Computed values

ZrRh2SnSb2 [P-42m] by r²SCAN+rVV10 -> net magnetic moment 0.00 μB/atom
OsSbTe [P2₁/c] by r²SCAN+rVV10 -> net magnetic moment 0.00 μB/atom
Y₃Pa₃Ge₂Si₉ [Pmm2] by r²SCAN -> net magnetic moment 0.00 μB/atom
Ca₅H₂Si₂O₈ [P2₁/c] by r²SCAN -> net magnetic moment 0.00 μB/atom
ruarsite (RuAsS) [P21/c] by HSE -> net magnetic moment 0.00 μB/atom
CsAgTe [Cmcm] by HSEsol -> net magnetic moment 0.00 μB/atom
Y₇Ir₆ [I4/mmm] by r²SCAN -> net magnetic moment 0.00 μB/atom
MgGa₂Se₄ [P2/m] by rev-vdW-DF2 -> net magnetic moment 0.00 μB/atom